formula; symmetry; case; experiment; functional; remark; CBM effective mass [m_0]
OSeSn; P3₁, trigonal; +1% equibiaxial strain in (0001); -; DFT (LDA); -; 0.27
C₃H₃N₇O₃; P1̄, triclinic; -1.6% equibiaxial strain in (100); -; rVV10; doubtful; 9.33
O₁₆SeSr₂TeV₄; C2/m, monoclinic; under 1.5 GPa; -; DFT-r2SCAN; -; 1.14
Ge₆H₁₂N₃OP; R3m, rhombohedral; -; -; rVV10; -; 0.96
C₂H₂N₆O₄; P2₁/c, monoclinic; under 2 GPa; -; r2SCAN+rVV10; doubtful; 5.92
wurtsalt N₂ZnZr; -; -; -; DFT-PBEsol; doubtful; 1.53
HfSe₁₀Sn₄; P3̄m1, trigonal; +1% biaxial strain parallel to (0001), zero out-of-plane strain; -; DFT (LDA); -; 0.40
Ca₂ClCrO₃; P4/nmm, tetragonal; -; -; rVV10; doubtful; 0.90
Cs2TlAlCl6; Fm-3m; -; -; DFT-r2SCAN; -; 0.46
CdS; P3m1; -; CdS (phase not stated): electron mass 0.21 m_e (averaged effective mass); DFT-PBEsol; -; 0.12
ordered Hf₀.₇₅Ti₀.₂₅O₂; R3̄m, rhombohedral; under 16 GPa; -; rSCAN; -; 2.39
ScBiSe3; P21/m; -; -; DFT (LDA); -; 0.47